Calculated properties

MnCoP2 (manganese cobalt phosphide) (space group Pmc21) by r2SCAN → mean Bader basin volume (Mn) 9.2 Å³, mean Bader basin volume (Co) 9.6 Å³, mean Bader basin volume (P) 14.0 Å³